Calculated properties

Within DFT (r2SCAN), OsTiLaO6 [No. 149] is found to have an electron eff. mass (ab plane) of 14 mₑ. Mn2PtS6 [C2/m] was studied in r²SCAN+rVV10, where its CBM effective mass equals 1.30 mₑ. Within DFT (r2SCAN), GaIn4Zn3Sr2 [No. 115] is found to have a worst-axis ρ_0λ of 27.0 ×10⁻¹⁶ Ω m². Within DFT (r2SCAN), SnMgSr2O5 [No. 36] is found to have a nearest-neighbour Mg–O distance of 1.93 angstrom, a nearest-neighbour Sn–O distance of 2.05 angstrom and a nearest-neighbour Sr–O distance of 2.43 angstrom.